V_N near the interfaces of Si₃N₄ on polar-terminated GaN (interface 1: Ga-polar GaN(0001) against Si₃N₄, site 3.9 Å into GaN with 4 Ga neighbours) was studied in HSE06 (remark: one site in one model; shallow levels aren't counted), where its stable charge with the Fermi level at the VBM of GaN equals 3 e and its stable charge with the Fermi level at the CBM of GaN equals -1 e.
Within TASK, an N vacancy near the interface of SiO2 on the polar faces of GaN (3.9 Å into the GaN from interface 1, the Ga face, (0001), of GaN against SiO2, at a site bonded to 4 Ga) (remark: one site in one model; shallow levels aren't counted) is found to have a stable charge with the Fermi level at the VBM of GaN of 3 e and a stable charge with the Fermi level at the CBM of GaN of -1 e.
Within HISS, an O vacancy with added H near the interface of Al2O3 on GaN(0001) (Al₂O₃/GaN interface #1 (Ga-polar, (0001)), 0.8 Å on the amorphous Al₂O₃ side) (remark: one site in one model; shallow levels aren't counted; the passivant doesn't stay bonded at the defect; includes a wider rearrangement of the stack; its depth differs with its charge) is found to have a stable charge with the Fermi level at the VBM of GaN of 3 e and a stable charge with the Fermi level at the CBM of GaN of 1 e.
Within HISS, an N vacancy near the interface of Al₀.₂₅Ga₀.₇₅N strained in-plane to the GaN(0001) lattice (interface 1: Ga-polar GaN(0001) against Al₀.₂₅Ga₀.₇₅N, site 4.2 Å into GaN with 4 Ga neighbours) (remark: one site in one model; shallow levels aren't counted) is found to have a stable charge with the Fermi level at the VBM of GaN of 3 e and a stable charge with the Fermi level at the CBM of GaN of -1 e.